At the DFT (PBEsol) level, monoclinic Ag2CdSiS3Te in Cm (+2.4% biaxial strain in the (001) plane) shows a mean atomic volume of 24 Å³/atom.